DFT results

Within r²SCAN, an ultrathin sheet of β-tellurium dioxide (Pbca) (2-layer slab) is found to have an electron affinity of 3.47 eV.

In the lab, InAs (zincblende, F-43m) shows an electron affinity of 4.9 eV (298 K). the (101̄0) 2H-indium arsenide surface (15.1 Å thin film) was studied in HSE, where its electron affinity equals 4.29 eV.

Within r²SCAN, the (112̄0) ordered Ga₀.₅Al₀.₅Sb surface (P3m1) (4.4 Å thin film) is found to have an electron affinity of 3.78 eV.

A neutral vacancy on the S sublattice (V_S) in a sheet of gallium(II) sulfide (GaS) (36-atom host supercell) was studied in HSE06@PBE (remark: doubtful), where its electron affinity equals 4.68 eV.

the (0001) ordered Si₀.₅Sn₀.₅ surface (P6̄m2) (H-capped slab of thickness 20.9 Å) was studied in SCAN, where its electron affinity equals 4.05 eV.

Measurements on Te (P3121) find an electron affinity of 4.6 eV. Within PBE+D3(BJ), the (0001) tellurium-I surface (6.0 Å thin film) is found to have an electron affinity of 4.89 eV.

The (110) surface of Cs2BrI (P4/mmm) (15.5 Å film) was studied in GGA-PBE, where its electron affinity equals 1.39 eV.

The (10-10) surface of SnGe (P-3m1) (3.7 Å film, hydrogen-capped) was studied in r²SCAN, where its electron affinity equals 4.03 eV.